First-principles data

- B2 CoAl: PBEsol V/N 11.3 Å³/atom
- Zr3TiO8 (#42), N-on-O substitution (NO) (3-fold site), site fraction 1/16: r²SCAN lattice parameter a 7.493 angstrom, lattice constant b 6.880 angstrom, lattice constant c 10.52 angstrom, mean dopant-site bond length (CN = 3) 2.183 angstrom, relative change in volume per atom 1.443 %
- ZrGeO4, (001)-oriented slab, around 11 angstroms thick, outermost oxygen swapped out for selenium: HSE06@PBE theoretical bandgap 1.19 eV
- NaO3Br (001) surface (#198), 13.3 Å thick film: LDA theoretical direct band gap 4.436 eV
- SnSSe (110) surface (#74), 5.3 Å thick film: r²SCAN surface energy σ 0.32 J/m²
- GeSi3O8 (#10), neutral missing Si atom (VSi) (site 2 of 2), 48 atoms/cell: PBE mean outward NN displacement Δr around the defect 0.144 angstrom, maximum host-atom displacement Δr_max 0.176 angstrom
- Al3P2As (#156): r²SCAN lattice parameter a 3.920 angstrom, lattice constant c 9.603 angstrom
- MoO2 (001) surface (#227), 4.1 Å thick film: r2SCAN+rVV10 work function φ 5.05 eV [measured: MoO2 (P21/c): work function = 5.9 eV (photoemission spectroscopy)]
- Zn2SnSiO6 (#8): PBE v_t (polycrystal) 2.714 km/s, θ_D from elastic constants 389.9 K
- ilmenite CdSnO3 (11-20) surface (#148), 5.5 Å thick film: PBEsol surface energy σ 1.09 J/m²
- Ba3Sc2O6 (I4/mmm), (101) surface, 12.1 Å film: SevenNet-l3i5 (machine-learned potential) surface energy σ 0.64 J/m²
- AlCl3 (#12), 2D sheet, layer count 3: PBE+D3(BJ) CBM depth below vacuum 2.56 eV
- ZrSnSiGeO8 (#47): r²SCAN (remark: doubtful: the cell and its end members may not have kept one structure) Sn2SiGeO8–Zr2SiGeO8 mixing energy (Pmmm endmembers as reference) -0.132 meV/atom
- HfSnSi2O8 (#119): SevenNet-0 (machine-learned potential) Hill shear modulus 91.30 GPa, Hill-averaged Young's modulus 238.1 GPa, highest Γ-point phonon frequency of the simulation cell 966.8 1/cm, HfSiO4–SnSiO4 mixing energy (I41/amd endmembers as reference) 8.535 meV/atom, Hill-averaged Poisson ratio 0.304, polycrystalline longitudinal elastic wave velocity v_l 7.338 km/s
- Ti2Ni2GeSi (#31): SevenNet-l3i5 (machine-learned potential) incompressibility 162 GPa
- rock-salt ScBi (110) surface (#225), 14.7 Å thick film: PBEsol DOS within ~0.2 eV of E_F 0.306 states/eV per atom